Simulation summary

* hexagonal ε-niobium nitride: r2SCAN meta-GGA mass per unit volume 8.25 g cm⁻³, energy above the lowest-energy combination of other phases -99 meV atom⁻¹, cohesive energy per atom 6.94 eV/atom, density of states at the Fermi level 0.13 per eV per atom; vs observed: NbN (cubic, Fm-3m): density = 8.47 g/cm³ (298 K); NbN (phase not stated): cohesive energy = 347 kcal/mol
* Ti₄Be₃Si₃ in Amm2: r2SCAN meta-GGA mass per unit volume 3.86 g cm⁻³, energy above the lowest-energy combination of other phases 26 meV atom⁻¹, cohesive energy per atom 5.00 eV/atom, density of states at the Fermi level 0.40 per eV per atom
* KSi₂N₃ in Cmc2₁: r2SCAN meta-GGA mass per unit volume 3.40 g cm⁻³, energy above the lowest-energy combination of other phases 21 meV atom⁻¹, cohesive energy per atom 5.21 eV/atom
* NaGaH₄ (sodium gallium hydride) in P3₁21: r2SCAN meta-GGA mass per unit volume 2.09 g cm⁻³, cohesive energy per atom 2.37 eV/atom